First-principles data

## amorphous SiO$_{2}$ with 4.1 OH/nm², MoCl5 adsorbed on a full inhibitor layer of methanesulfonic acid (bound by MeSO3H + OH* → CH3SO3* + H2O; 3.4 per nm²), 1.45 nm² cell
transition-state theory on optB88-vdW//r²SCAN+rVV10 results
remark: not checked against measurements; one patch of a glass that a learned potential made; the slab has a lower form; with estimated vibrations
Arrhenius activation energy of molecular desorption (400 °C): 0.76 eV
log10 of the rate constant of molecular desorption in s⁻¹ (250 °C): 10.2
log10 of the rate constant of molecular desorption in s⁻¹ (400 °C): 11.9
log10 of the rate constant of molecular desorption in s⁻¹ (550 °C): 12.9

## diamond cubic silicon (space group Fd$\bar{3}$m), complex formed by a substitutional platinum atom and a hydrogen interstitial (Pt$_\text{Si}$–H$_\text{i}$), net spin 0 μB at charge +1 and 1 μB at charge 0
DFT (r2SCAN) results
remark: such values missed their lab check
relaxation energy (charge +1, from the geometry of charge 0): 0.08 eV
Huang Rhys factor (charge +1, from the geometry of charge 0): 6.5
effective phonon energy (charge +1, along the +1/0 configuration coordinate): 13 meV
relaxation energy (charge 0, from the geometry of charge +1): 0.12 eV
Huang Rhys factor (charge 0, from the geometry of charge +1): 9.2
effective phonon energy (charge 0, along the +1/0 configuration coordinate): 13 meV

## molybdenum (321) surface with adsorbed HCOO, 1.11 nm² cell
r²SCAN+rVV10//rev-vdW-DF2 results
remark: a forced packing, past saturation
mean formation energy per adsorbate (12.6 per nm², against H2O(g), CH4(g) and H2(g)): 1.05 eV

## clean monoclinic HfO$_{2}$($\bar{1}$11) surface, surface Hf atom (bonded to 6 O and H, and to Si of the adsorbate; 0.8 Å below the adsorbate-free surface's top heavy atom) beside reacted Si2H6 (split into SiH3 (on O) and SiH3 (on Hf)), coverage 0.76 per nm²
r²SCAN on r²SCAN+rVV10 geometries results
remark: other products may be lower
Bader charge of Hf (ground state): 2.61 e
Bader charge of Hf (with the core hole, counting its charge): 2.73 e

## aqueous cleavage of the Ga-O bond of Ga(OH)2(H2O)-OIn(OH)2(H2O) (a cluster model of an oxide of In, Ga, Zn or Sn, such as IGZO or ITO) by oxalic acid, 3 further explicit waters, etchant at 1 mol/L, a path on which the metal first binds the new group
LC-ωPBE-D3(BJ)/SMD//B3LYP-D4 results
remark: this method missed its lab check; includes the metal's uptake of water; the metal may hold too few waters; forms with a further bridge, which can be much lower, were left out
Gibbs energy of the product complex relative to the separated reactants (25 °C): -25.9 kJ/mol

## ZnInGaO4 (space group R3m), Ir on Zn's site, in the growth that favours it most, with chemical potentials relative to the elements of 0 eV for Ir and -1.86 eV for Zn
r²SCAN with HSE06 band edges results
remark: an unsure finite-size correction; not checked against measurements
formation energy with Fermi level at valence band top (charge +3): -3.11 eV

## gaseous NiF, name: nickel monofluoride
ωB97M-V//ωB97X-D3(BJ) results
change in the cation's energy on relaxing from the neutral's geometry: -0.14 eV

## gas-phase negative ion formation via e⁻ + AsCl$_{2}$Br → AsClBr + Cl⁻
r²SCAN-D4//ωB97X-D3(BJ) results
remark: not checked against measurements
thermochemical threshold energy at 0 K: -0.43 eV

## Ru(EtCp)2 adsorbed on bare Ru(0001), coverage 0.99 per nm², reacted: split into RuC14H16 (on Ru) and 2 × H (on Ru), 2 C-H bonds opened
rev-vdW-DF2 results
remark: the same calculation in r2SCAN+rVV10 missed its lab check; other products may be lower
reactive adsorption energy from the gas (negative if exothermic): -2.35 eV

## amorphous Al$_{2}$O$_{3}$ with 7.2 OH/nm², reaction [C4H12NSi]* + Mo(PhEt)2 → [C4H12NSi]Mo(PhEt)* + PhEt (Mo(PhEt)2 = bis(ethylbenzene)molybdenum) at a full inhibitor layer of bis(dimethylamino)dimethylsilane (bound by SiMe2(NMe2)2 + H* → SiC4H12N* + C2H7N; 1.8 per nm²), 1.11 nm² cell
HSE06-D3(BJ)//r²SCAN+rVV10 results
remark: not checked against measurements; from a constrained structure, not a true saddle; one patch of a glass that a learned potential made; the slab has a lower form
transition-state energy (relative to the separated reactants): 1.43 eV

## CH$_{2}$CHC* ⟶ CHCHC* + H* at the Si-terminated (011) facet of IrSi (lattice constants b < a < c)
harmonic transition-state theory on optB88-vdW//rev-vdW-DF2 results
remark: the same calculation in rev-vdW-DF2 missed its lab check on barriers
log10 of the forward rate constant in s⁻¹ (200 °C): 4.3
log10 of the forward rate constant in s⁻¹ (300 °C): 5.8
log10 of the forward rate constant in s⁻¹ (400 °C): 6.8
log10 of the backward rate constant in s⁻¹ (300 °C, per site at unit coverages): 7.4

## pair of neutral Ni and Ag atoms in vacuum, lowest electronic state found, relative to the separate atoms
scalar-relativistic LDA results
remark: not checked against measurements
interaction energy (1.3 Å apart): 31.95 eV
interaction energy (1.4 Å apart): 19.09 eV
interaction energy (1.5 Å apart): 10.88 eV
interaction energy (1.6 Å apart): 5.645 eV
interaction energy (1.8 Å apart): 0.256 eV
interaction energy (2 Å apart): -1.783 eV

## gaseous OSiMe3, name: trimethylsiloxyl radical
ωB97X-D3(BJ) results
zero-point energy: 3.084 eV

## Pd (space group Fm-3m), Cl migration by the interstitial mechanism, under 1 bar of Cl2, as if the solution stayed dilute and no compound formed
PBEsol + harmonic transition-state theory on rescaled r²SCAN geometries and vibrations results
remark: not checked against measurements; run without spin, though r2SCAN would give the crystal moments
log10 of the permeability in atoms/(m s) (100 °C): -35.2
log10 of the permeability in atoms/(m s) (400 °C): -11.6
log10 of the permeability in atoms/(m s) (800 °C): -0.6

## elementary step *NbF → *Nb + *F on the Si-terminated (10$\bar{1}$2) surface of NbSi$_{2}$
harmonic transition-state theory on RPBE//rev-vdW-DF2 results
remark: the saddle has no imaginary mode on a rigid slab; an earlier saddle may be higher
log10 of the forward rate constant in s⁻¹ (200 °C): 0.8
log10 of the forward rate constant in s⁻¹ (300 °C): 2.9
log10 of the forward rate constant in s⁻¹ (400 °C): 4.4

## SiBr$_{3}$I adsorbed on the Si-terminated (112) surface of tetragonal MoSi$_{2}$
r²SCAN+rVV10//rev-vdW-DF2 results
remark: the same calculation in rev-vdW-DF2 missed its lab check; an adsorbate has partly split
adsorption energy (negative if bound): -0.86 eV
formation energy (against HBr(g), SiH4(g), HI(g) and H2(g)): -3.89 eV

## unsupported 6-cation-layer slab model of the brookite TiO$_{2}$ (100) surface, indexed on a 9.2 × 5.4 × 5.1 Å cell, with 1 × (O replaced by 2 Cl) on each face per 28 Å² cell
r²SCAN on r²SCAN+rVV10 geometries results
remark: not checked against measurements; these methods wrongly put other TiO2 phases below rutile
energy relative to the bulk rutile (P42/mnm) phase and free HCl and H2O at 0 K: 200.7 meV per cation
energy of the crystal that it was cut from relative to the bulk rutile (P42/mnm) phase: -28.7 meV per cation

## the gas-phase oxygen transfer MoOCl4 + CO → MoCl4 + CO2
CCSD(T)//ωB97X-D3(BJ) results
remark: the same calculation in ωB97M-V missed its lab check on activation energies; a far lower saddle may exist; its basis overbinds saddles with such heavy atoms, so the barrier is probably too low
activation enthalpy at 298 K (from separated reactants, triplet path): 253.9 kJ/mol

## HF-assisted hydrolysis of the Si-Cl bond of SiH$_{2}$(SiH$_{3}$)-Cl (cluster model of halogen-etched Si) in water, 3 further explicit waters, etchant at 1 mol/L, an alternative to the lowest path found, direct path with no adduct
ωB97M-V/SMD//B3LYP-D4 results
remark: this method missed its lab check
Gibbs energy barrier at 25 °C (largest rise from the reactants or any minimum reached first): 47.4 kJ/mol

## glassy Ga$_{2}$O$_{3}$, Ga atom (with a share of the trapped electrons; neighbours O at 1.85, 1.93, 2.04 and 2.12 Å; nearest metal Ga at 2.48 Å; 2.69 Å from the defect) at interstitial H (charge -1; as a hydroxyl; nearest metals Ga at 2.4 Å, Ga at 2.7 Å, Ga at 3.6 Å, Ga at 3.7 Å and Ga at 3.7 Å)
DFT (r2SCAN) results
remark: a learned potential made the glass; metals trap two of the electrons, and in HSE06 such forms are almost never as stable as charge +1
gain of s electrons in the atom's sphere (relative to the same atom without the defect): 0.05

## titanium disilicide (TiSi$_{2}$) (space group Fddd), nickel diffusion via vacancies, on Si's site, paired with a vacancy of Si, axes a < b < c
optB86b-vdW on r²SCAN geometries results
remark: the same calculation in r2SCAN missed its lab check
activation energy of diffusion at a fixed vacancy concentration: 0.36 eV

## aqueous cleavage of the Si-N bond of SiF3-NHSiH3 (a cluster model of silicon nitride) by water (helped by acetic acid), 3 further explicit waters, etchant at 1 mol/L, associative path
ωB97M-V/C-PCM//B3LYP-D4 results
remark: this method missed its lab check; no saddle was found, so a constrained structure stands in for it
Gibbs energy of the first transition state relative to the separated reactants (Si-O forms, 25 °C): 32.3 kJ/mol
Gibbs energy of the fourth transition state relative to the separated reactants (Si-N breaks, 25 °C): 1.9 kJ/mol

## an O vacancy with added H near the interface of amorphous HfO2 on amorphous In2O3, 5.4 Å into the amorphous HfO2 from interface 1
hybrid DFT (HSE06) results
remark: one site in one model; a nearby site is lower; a lower state of another sort isn't counted; a lower structure may be missing; the passivant doesn't stay bonded at the defect; includes a wider rearrangement of the stack; not checked against measurements
binding energy (positive if bound) relative to interstitial H 5.4 Å into the amorphous HfO2 (Fermi level at the VBM of amorphous In2O3): 1.69 eV
binding energy (positive if bound) relative to interstitial H 5.4 Å into the amorphous HfO2 (Fermi level at the CBM of amorphous In2O3): 1.69 eV

## rhodium (Rh) (space group Fm$\bar{3}$m), in uniaxial strain normal to (111), lateral lattice held
DFT (r2SCAN) results
remark: run without spin, though a magnetic state lies lower at the highest stress
lowest phonon frequency (over a small supercell's wavevectors without the translations, negative if imaginary, at 9% tensile strain): 0.94 THz